DFT results

| Compound | Space group | System | Method | Remark | Work function [eV] | measured |
|---|---|---|---|---|---|---|
| ZrTiNbN3 | Imm2 | (010) surface, 6.6 Å film | DFT (PBEsol) | - | 2.70 | - |
| (11-20)-oriented hexagonal C2NbTa surface | P-6m2, no. 187 | d_slab = 7.6 Å | DFT (PBE) | - | 3.87 | - |
| MgIn | P4/mmm | (110) surface, 13.9 Å film | DFT (PBE) | - | 3.90 | - |
| (001)-oriented C54 Si2Ti surface | - | d_slab = 12.7 Å | DFT (PBEsol) | - | 3.71 | Si2Ti (Fddd): work function 3.95 eV |
| (11-20)-oriented rhombohedral CdGe2Li2Sn surface | R3m, no. 160 | d_slab = 6.7 Å | DFT (PBEsol) | - | 4.22 | - |
| (11-20)-oriented rhombohedral CdCuSe2 surface | R3m, no. 160 | d_slab = 4.0 Å | DFT (PBEsol) | - | 5.65 | - |
| TiMo2 | Fmmm | (010) surface, 4.6 Å film | DFT-LDA | - | 4.92 | - |
| (110)-oriented tetragonal Co2Pd surface | I4/mmm, no. 139 | d_slab = 3.7 Å | DFT (PBE) | - | 4.73 | - |
| CoNiSi2 | Pmn21 | (100) surface, 6.3 Å film | DFT (PBE) | - | 4.72 | - |
| (110)-oriented orthorhombic Si4TaTi surface | F222, no. 22 | d_slab = 8.3 Å | DFT (PBEsol) | - | 4.27 | - |
| Ag3Mg | - | (100)-oriented slab, ca. 8 Å thick, outermost magnesium exchanged for zinc | DFT (PBEsol) | - | 4.37 | - |
| (10-10)-oriented hexagonal C2GeTa surface | P63mc, no. 186 | d_slab = 8.4 Å | DFT-LDA | - | 4.58 | - |
| (010)-oriented orthorhombic NiPtSi2 surface | Pmn21, no. 31 | d_slab = 10.8 Å | WC | - | 4.83 | - |
| Ti | - | (001)-oriented slab, slab thickness of about 12 Å | DFT (PBEsol) | - | 4.11 | - |
| (110)-oriented tetragonal Ru2SiZn surface | P4/mmm, no. 123 | d_slab = 8.2 Å | DFT (PBE) | - | 4.78 | - |
| (11-20)-oriented rhombohedral Ca2N surface | R-3m, no. 166 | d_slab = 8.9 Å | WC | - | 1.19 | Ca2N (R-3m): work function 2.6 eV (plane perpendicular to the anionic electron layer) |
| (110)-oriented cubic FeGa surface | Pm-3m, no. 221 | d_slab = 10.2 Å | DFT (PBEsol) | - | 4.64 | - |
| W4Cr | R-3m | (0001) surface, 9.0 Å film | r²SCAN+rVV10 | - | 4.28 | - |
| TiVO4 | I-4m2 | (100) surface, 5.6 Å film | DFT (PBEsol) | - | 4.70 | - |
| VPtNi | Imm2 | (010) surface, 3.7 Å film | DFT (PBE) | - | 4.64 | - |
| (110)-oriented orthorhombic CuNiZn2 surface | Pmmm, no. 47 | d_slab = 4.2 Å | r2SCAN meta-GGA | - | 4.64 | - |
| STeTi | - | 2D form | DFT (PBEsol) | doubtful | 5.10 | - |
| (11-20)-oriented hexagonal AsNi2Sb surface | P-6m2, no. 187 | d_slab = 5.6 Å | DFT-LDA | - | 4.83 | - |
| (100)-oriented orthorhombic CGeMn2Y surface | Cmcm, no. 63 | d_slab = 7.4 Å | r2SCAN meta-GGA | doubtful | 3.85 | - |